Computed values

PET-OMAD-S (machine-learned potential) run on wurtzite BeO (space group P6₃mc), +3.6% [0001]/[1-100] shear strain finished: elastic strain energy = 3.499 meV per atom, shear stress σs = 4.563 GPa
r2SCAN+D3(BJ) run on rhombohedral MgHgS₂ (space group R-3m), +1% biaxial strain parallel to (0001) finished: elastic strain energy = 1.154 meV per atom, average in-plane stress (σxx + σyy)/2 (tensile > 0) = 0.768 GPa
r2SCAN run on B1 NbC, +2% biaxial strain parallel to (110) (remark: doubtful) finished: elastic strain energy = 16.84 meV per atom
r2SCAN run on rhombohedral GaAl₆P₄As₃ (space group R3m), +2% equibiaxial strain in (11-20), other strain components zero finished: elastic strain energy = 10.53 meV per atom, average in-plane stress (σxx + σyy)/2 (tensile > 0) = 3.767 GPa